DFT results

## antiperovskite Sr3SnO in Pm-3m, -1.6% uniaxial strain along [001]
r2SCAN meta-GGA results
remark: without LO-TO splitting
maximum zone-center phonon frequency (no LO-TO splitting): 278 cm⁻¹

## Sn2Si2CGe3 in Amm2
HSE06 hybrid DFT results
remark: without LO-TO splitting
maximum zone-center phonon frequency (no LO-TO splitting): 543 cm⁻¹

## Mg2Cd3SSe4 in R3m
r2SCAN meta-GGA results
remark: without LO-TO splitting
maximum zone-center phonon frequency (no LO-TO splitting): 329 cm⁻¹

## Pb7 Si4 Sn1 in P1
MACE-MPA-0 (machine-learned potential) results
remark: without LO-TO splitting
maximum zone-center phonon frequency (no LO-TO splitting): 408 cm⁻¹

## In1 Rh3 in Pm-3m
SG4 results
remark: without LO-TO splitting
maximum zone-center phonon frequency (no LO-TO splitting): 226 cm⁻¹

## Ag2 In1 La1 in Fm-3m
PET-OMAD-S (machine-learned potential) results
remark: without LO-TO splitting
maximum zone-center phonon frequency (no LO-TO splitting): 130 cm⁻¹

## Ga4NAs3 in Amm2, on the lattice of Al4NAs3
GFN1-xTB (tight binding) results
remark: doubtful: it relaxed to a cell whose proportions differ from the given one's by over 8%; without LO-TO splitting
maximum zone-center phonon frequency (no LO-TO splitting): 413 cm⁻¹

## C2 N2 Nb3 V1 in P3m1
DFT (PBEsol) results
remark: without LO-TO splitting
maximum zone-center phonon frequency (no LO-TO splitting): 696 cm⁻¹